Cs2AgCuTe2 [No. 187]; LDA (remark: doubtful: it includes the strain energy of another functional's geometry); ΔH$_{f}$: -0.55 eV/atom
BaAuGa [Pnma]; PET-MAD-S 1.6 (machine-learned potential); ΔH$_{f}$: -0.66 eV/atom